{"formula": "Pt2ZrScLa", "sg": "F222", "xc": "r²SCAN", "cell parameter a [angstrom]": 6.487, "length of lattice vector b [angstrom]": 6.490, "unit-cell edge length c [angstrom]": 10.99, "ρ [g cm⁻³]": 9.546, "average distance from each atom to its closest neighbor [angstrom]": 2.844, "mean nearest-neighbour (NN) distance of zirconium for a coordination number of 4 [angstrom]": 2.698}
{"formula": "Bi2Sb2STe5", "case": "2D sheet", "xc": "r²SCAN", "cell parameter a [angstrom]": 4.278, "length of lattice vector b [angstrom]": 7.439, "thickness t measured between outermost atomic centres [angstrom]": 7.477}
{"formula": "Sn2In6Au7", "sg": "R3", "xc": "r²SCAN", "cell parameter a [angstrom]": 7.806, "unit-cell edge length c [angstrom]": 20.05}
{"formula": "HfLu3N4", "sg": "Cmmm", "xc": "r²SCAN", "cell parameter a [angstrom]": 6.624, "length of lattice vector b [angstrom]": 9.338, "unit-cell edge length c [angstrom]": 3.301, "ρ [g cm⁻³]": 12.35, "average distance from each atom to its closest neighbor [angstrom]": 2.304, "mean nearest-neighbour (NN) distance of lutetium for a coordination number of 6 [angstrom]": 2.358}
{"formula": "VAg3S3Se", "sg": "R3m", "xc": "r²SCAN", "cell parameter a [angstrom]": 8.634, "unit-cell edge length c [angstrom]": 10.10, "ρ [g cm⁻³]": 4.199, "average distance from each atom to its closest neighbor [angstrom]": 2.342, "mean nearest-neighbour (NN) distance of silver for a coordination number of 4 [angstrom]": 2.515}
{"formula": "AgNCO", "sg": "P21/m", "case": "Li_Ag, Li doping level: 12.5%", "xc": "r2SCAN+D3(BJ)", "cell parameter a [angstrom]": 3.334, "relative variation of the volume per atom [%]": -1.503}
{"formula": "CuNiRu2", "sg": "P4/mmm", "case": "Li_Cu, 1 out of 9", "xc": "r²SCAN", "cell parameter a [angstrom]": 2.561, "unit-cell edge length c [angstrom]": 7.546, "average of the 12 shortest interatomic distances from the doping site [angstrom]": 2.623, "relative variation of the volume per atom [%]": 0.023}
{"formula": "NbAsSe5", "case": "Ta_Nb in a sheet, 1 out of 4", "xc": "r²SCAN", "cell parameter a [angstrom]": 3.604, "length of lattice vector b [angstrom]": 11.03, "thickness t measured between outermost atomic centres [angstrom]": 7.537, "average of the 8 shortest interatomic distances from the doping site [angstrom]": 2.680, "relative change in area per atom [%]": 0.169}